Computed values

r2SCAN+rVV10 run on rhombohedral Sb2Te3 finished: r2SCAN phonon thermal conductivity in the a direction at 300 K from Boltzmann transport theory = 2.05 W/(m K), component of the lattice thermal conductivity tensor along b at 300 K (DFT-r2SCAN, BTE) = 2.05 W/(m K), lattice thermal conductivity along the c axis at 300 K (BTE, r2SCAN) = 0.72 W/(m K), phonon mean free path at 50% cumulative lattice thermal conductivity at 300 K (BTE, r2SCAN) = 15.1 nm, r2SCAN-BTE orientationally averaged lattice thermal conductivity at 300 K in the isotopically pure limit = 1.61 W/(m K), relative weight of four-phonon processes in the scattering of heat-conducting phonons at 300 K (r2SCAN Boltzmann transport) = 9.3 % [experiment: thermal conductivity = 4 W/(m K) (in the basal plane, bulk, approximate), thermal conductivity = 1 W/(m K) (along c, bulk, approximate)]
AMSET (on r2SCAN's bands) run on Y2GaSbO7 (space group Imma, no. 74), wavelength: 248, thickness: 2000, diameter: 50, bias: 3, gap: HSE06, bands: semilocal finished: electron mobility (μe) in the PD = 62.0 cm² V⁻¹ s⁻¹, hole mobility in the photodiode = 7.8 cm² V⁻¹ s⁻¹
perturbation theory (r2SCAN) run on BiInTe (space group Pnma), temperature: 600, bands: hse06, carriers: electrons, doping: 19 finished: ε∞ (AMSET input) = 13.0
optB86b-vdW run on Pd2Pt (space group P-3m1, no. 164) finished: density ρ = 15.02 g/cc, energy above the lowest-energy combination of other phases = 11 meV/atom, Fermi-level density of states = 2.17 per eV per atom
DFT (r2SCAN) run on In3SbO6 (space group R-3, no. 148), (10-11) facet (remark: may be polar) finished: surface energy per unit area = 0.43 J/m^2
DFT (r2SCAN) run on ZnSc2S4 (space group Fd-3m, no. 227) finished: orientationally averaged coefficient of linear thermal expansion αL at 300 K from fully quasiharmonic r²SCAN calculations = 8.8 ×10⁻⁶ K⁻¹, fraction of the positive contribution to thermal expansion canceled by modes with negative Grüneisen parameters at 300 K (r2SCAN) = 3 %
DFT (r2SCAN) run on Cs2Zn3Te4 (space group Ibam), (112) surface finished: surface energy per unit area = 0.23 J/m^2
DFT (r2SCAN) run on Mg3ZnO4 (space group Pm-3m), (210) surface finished: surface energy per unit area = 1.68 J/m^2
hybrid DFT (HSE06) run on TiAuIn (space group F-43m) finished: computed band gap = 0.71 eV
DFT (r2SCAN) run on Ca6Pd3RhO12 (space group P-1, no. 2) finished: shear modulus = 50 GPa, modulus of elasticity in tension = 130 GPa
DFT (r2SCAN) run on Ta4Nb2C5 (space group C2/m, no. 12), (10-1) facet finished: surface energy per unit area = 1.97 J/m^2
DFT (r2SCAN) run on Cs4VSe4 (space group P-421c, no. 114) finished: volume per atom = 41.4 Å^3/atom
DFT (r2SCAN) run on Tl2GaTi(AsO4)3 (space group P213, no. 198) finished: net magnetization = 0.00 Bohr magnetons per atom
strained cells' levels (r2SCAN, without spin-orbit coupling) run on sulvanite Cu3NbTe4, temperature: 600, bands: hse06, carriers: electrons, doping: 19 finished: deformation potential Ξ of the conduction band = 1.9 eV
DFT (r2SCAN) run on Ni3Ga3Si4 (space group Im-3m, no. 229) finished: ΔHf = -0.26 eV/atom
hybrid DFT (HSE06) run on Cs2Tl8Al10HfGe9O40 (space group P-4, no. 81) finished: computed band gap = 4.78 eV
DFT (r2SCAN) run on TlNbO3 (space group R3m, no. 160) finished: net magnetization = 0.00 Bohr magnetons per atom
strained cells' stresses (r2SCAN) run on RbSnGe2As3 (space group Pnma, no. 62), temperature: 300, bands: hse06, carriers: holes, doping: 19 finished: longitudinal elastic stiffness given to AMSET = 34 GPa
DFT (r2SCAN) run on paratellurite (TeO2) finished: K0 = 40 GPa [experiment: bulk modulus = 43.7 GPa (paratellurite, 298 K, adiabatic)]
DFT (r2SCAN) run on Cs2RbHf3Ge3SbO16 (space group Cmc21, no. 36), (110) facet finished: ionization potential = 4.64 eV
hybrid DFT (HSE06) run on rock salt BaS finished: computed smallest direct band-gap energy Eg,dir = 3.28 eV, computed band gap including spin-orbit coupling = 3.09 eV [experiment: smallest direct gap = 3.94 eV (NaCl type, single crystal, 2 K, direct gap at X point), band gap = 3.81 eV (NaCl structure, 2 K, indirect, X-Gamma)]
hybrid DFT (HSE06) run on Cs8In27Sb19 (space group R3, no. 146) finished: computed band gap = 0.46 eV
hybrid DFT (HSE06) run on Cd2TeS (space group I-42d), temperature: 300 finished: lattice thermal conductivity (LTC) along the highest-LTC direction, HSE06-BTE, 300 K = 5.37 W/(m K), average isotopically pure lattice thermal conductivity at 300 K (BTE, HSE06) = 5.45 W/(m K), proportion of heat-carrying phonon scattering due to 4-phonon interactions at 300 K (Peierls-Boltzmann equation, HSE06 hybrid functional) = 19.9 %, phonon mean free path at 50% cumulative lattice thermal conductivity at 300 K (BTE, HSE06) = 177.8 nm, lattice thermal conductivity along the a axis at 300 K from the Boltzmann transport equation with HSE06 = 5.37 W/(m K), BTE-calculated LTC along the b axis at 300 K using HSE06 = 5.37 W/(m K)
r2SCAN+U run on VMoO5F (space group P21, no. 4) finished: ΔHf = -2.16 eV/atom